First-principles data

- monoclinic Na2H2Te (C2/c): r²SCAN electron density of states mass 0.60 m_e, effective density of conduction states at 300 K 1.2e+19 per cm³, distance to the next conduction band 0.84 eV, hole mass 1.7 m_e, hole density of states mass 4.3 m_e, effective density of valence states at 300 K 2.2e+20 per cm³
- FeV2S4 (P1): r²SCAN electron density of states mass 2.4 m_e, effective density of conduction states at 300 K 9.1e+19 per cm³, distance to the next conduction band of its spin 0.01 eV, distance to the conduction bottom of the other spin 0.10 eV, hole mass 2.1 m_e, hole density of states mass 3.3 m_e
- triclinic PuSrLi2Br8 (P-1): r2SCAN+rVV10 electron density of states mass 9.6 m_e, effective density of conduction states at 300 K 7.5e+20 per cm³, distance to the next conduction band of its spin 0.26 eV, distance to the conduction bottom of the other spin 1.15 eV, hole mass 3.9 m_e, hole density of states mass 3.3 m_e
- rhombohedral UNaO3 (R3c): r2SCAN+U electron density of states mass 7.3 m_e, effective density of conduction states at 300 K 5e+20 per cm³, distance to the next conduction band of its spin 0.00 eV, distance to the next valence band of its spin 1.09 eV
- W3TeO12 (P1): r²SCAN electron density of states mass 0.67 m_e, effective density of conduction states at 300 K 1.4e+19 per cm³, distance to the next conduction band 0.60 eV, hole mass 3.3 m_e, hole density of states mass 4.8 m_e, effective density of valence states at 300 K 2.6e+20 per cm³
- triclinic C10H8O2 (P-1): r2SCAN+rVV10 electron density of states mass 10 m_e, effective density of conduction states at 300 K 7.9e+20 per cm³, distance to the next conduction band 0.01 eV, hole mass 8.8 m_e, hole density of states mass 6.5 m_e, effective density of valence states at 300 K 4.1e+20 per cm³
- triclinic RbS3 (P-1): r2SCAN+rVV10 electron density of states mass 1.4 m_e, effective density of conduction states at 300 K 4.3e+19 per cm³, distance to the next conduction band 1.56 eV, hole mass 2.7 m_e, hole density of states mass 6.7 m_e, effective density of valence states at 300 K 4.4e+20 per cm³
- tetragonal Cu3HoPb2Sr2O8 (P4/mmm): r²SCAN electron density of states mass 1.5 m_e, effective density of conduction states at 300 K 4.8e+19 per cm³, distance to the next conduction band of its spin 0.00 eV, hole mass 0.58 m_e, hole density of states mass 2.7 m_e, effective density of valence states at 300 K 1.1e+20 per cm³
- trigonal RuBaPoO6 (P312): r²SCAN electron density of states mass 14 m_e, effective density of conduction states at 300 K 1.3e+21 per cm³, distance to the next conduction band of its spin 0.00 eV, hole mass 2.2 m_e, hole density of states mass 4.2 m_e, effective density of valence states at 300 K 2.2e+20 per cm³
- triclinic C14H12Cl2O2 (P-1): r2SCAN+rVV10 electron density of states mass 6.2 m_e, effective density of conduction states at 300 K 3.9e+20 per cm³, distance to the next conduction band 0.03 eV, hole mass 3.0 m_e, hole density of states mass 5.4 m_e, effective density of valence states at 300 K 3.2e+20 per cm³
- tetragonal Rb5O2Cl (I4/mcm): r2SCAN+rVV10 electron density of states mass 0.41 m_e, effective density of conduction states at 300 K 6.6e+18 per cm³, distance to the next conduction band 1.12 eV, hole mass 5.8 m_e, hole density of states mass 12 m_e, effective density of valence states at 300 K 9.9e+20 per cm³
- rhombohedral RbCdN3O6 (R3): r²SCAN electron density of states mass 29 m_e, effective density of conduction states at 300 K 3.9e+21 per cm³, distance to the next conduction band 0.01 eV, hole mass 1.8 m_e, hole density of states mass 7.9 m_e, effective density of valence states at 300 K 5.6e+20 per cm³
- rhombohedral ordered K0.8Na0.2I (R-3m): r2SCAN+rVV10 electron density of states mass 0.33 m_e, effective density of conduction states at 300 K 4.7e+18 per cm³, distance to the next conduction band 0.49 eV, hole mass 4.5 m_e, hole density of states mass 5.0 m_e, effective density of valence states at 300 K 2.8e+20 per cm³
- rhombohedral DyHIBr (R3m): r2SCAN+rVV10 electron density of states mass 4.4 m_e, effective density of conduction states at 300 K 2.3e+20 per cm³, distance to the next conduction band 0.43 eV, hole mass 0.98 m_e, hole density of states mass 2.3 m_e, effective density of valence states at 300 K 8.5e+19 per cm³
- orthorhombic In3AsSe2S (Pmn21): r2SCAN+rVV10 electron density of states mass 0.13 m_e, effective density of conduction states at 300 K 1.1e+18 per cm³, distance to the next conduction band 1.00 eV, hole mass 1.0 m_e, hole density of states mass 2.1 m_e, effective density of valence states at 300 K 7.8e+19 per cm³
- ZnSnP2O7 (P-1): r²SCAN electron density of states mass 1.1 m_e, effective density of conduction states at 300 K 3e+19 per cm³, distance to the next conduction band 0.56 eV, hole mass 6.5 m_e, hole density of states mass 9.5 m_e, effective density of valence states at 300 K 7.3e+20 per cm³